Calculated properties

Compound, Space group, Case, Functional, Remark, Substitutional energy [eV]
SrNbO3, C2/m, "F substituting for O (4-fold site), 1 in 18", SevenNet-0 (machine-learned potential), -, 0.88
Au2Cu, #164, "In dopant on an Au site (In_{Au}), 1/18 substitution", MACE-MPA-0 (machine-learned potential), -, -0.27
Se4SnTi, #164, "Al dopant on a Ti site (Al_{Ti}), (0001)-oriented, in-plane biaxial strain of +1%, 1 of 4 sites doped", DFT-PBE, doubtful: it includes the strain energy of another functional's geometry, 1.74
InPS4, #82, "Ge dopant on a P site (Ge_{P}), 1/5 substitution", r2SCAN+D3(BJ)-ATM, -, 1.28
Rh2Ru5, #12, "Ir dopant on a Rh site (Ir_{Rh}), 1/10 substitution", DFT (r2SCAN), -, -0.14
AsGa4N3, #215, "Ge dopant on a Ga site (Ge_{Ga}), 1/16 substitution", DFT-PBE, doubtful: it includes the strain energy of another functional's geometry, 0.39
B2Mo3, #127, "C dopant on a B site (C_{B}), 1/12 substitution", PET-OMat-S (machine-learned potential), -, 1.78
MoS4V, #187, "Sc dopant on a vanadium site (Sc_{V}), 1/4 substitution", PBE+D3(BJ), -, -0.10
alpha-silicon nitride, -, "O dopant on a N site (O_{N}) (site 1 of 4), 1/16 substitution", PBE+D3(BJ), doubtful: it includes the strain energy of another functional's geometry, 0.92
WC, Immm, "Cl substituting for C, under -1.5% of biaxial strain in the (110) plane, 1 in 16", DFT-PBEsol, -, 2.90
TiNbCuAl5, P4/mmm, "Hf substituting for Nb, 1 in 4", DFT (r2SCAN), -, 0.24
perovskite potassium magnesium fluoride, #221, "Zn dopant on a Mg site (Zn_{Mg}), 1/7 substitution", DFT-PBEsol, -, 3.80
NiAs-type TiAs, P63/mmc, "Cr substituting for Ti, under -0.8% of biaxial strain in the (0001) plane, 1 in 18", PET-OMat-S (machine-learned potential), -, 1.62
magnesium aluminate (MgAl2O4), #141, "Na dopant on a Mg site (Na_{Mg}), 1/4 substitution", PET-OMat-S (machine-learned potential), -, 4.73
corundum-type indium sulfide, -, "Ge dopant on an In site (Ge_{In}), 1/12 substitution", DFT-PBEsol, -, 1.28
N2VW, #44, "Nb dopant on a vanadium site (Nb_{V}), 1/8 substitution", r2SCAN+rVV10, doubtful: it includes the strain energy of another functional's geometry, 0.53
zeta′-Au5Sn, -, "As dopant on a Sn site (As_{Sn}), 1/4 substitution", PET-OMat-S (machine-learned potential), -, 0.97
NbNiSi, #216, "Pt dopant on a Ni site (Pt_{Ni}), 1/8 substitution", DFT-PBE, doubtful: it includes the strain energy of another functional's geometry, -0.22
Ge2SiN4, R3m, "Ga substituting for Ge (4-fold site), 1 in 8", PET-OMat-S (machine-learned potential), -, 0.56
CuPt-ordered As2GaIn, #160, "Cd dopant on an In site (Cd_{In}), 1/7 substitution", optB88-vdW, doubtful: it includes the strain energy of another functional's geometry, 0.71
GeSe4Sn, #10, "As dopant on a Se site (As_{Se}) (next to 2 Ge and 1 Sn), 1/16 substitution", r2SCAN+D3(BJ), -, 1.56
CdZnSSe, P3m1, "Ga substituting for Cd (next to 1 S and 3 Se), 1 in 8", DFT-PBE, -, 0.63
SSe7W4, #156, "In dopant on a W site (In_{W}) (site 1 of 4), 1/12 substitution", DFT (LDA), doubtful: it includes the strain energy of another functional's geometry, 4.25
boron nitride (BN), #187, "O dopant on a N site (O_{N}) (site 2 of 2), 1/18 substitution", rev-vdW-DF2, -, 1.41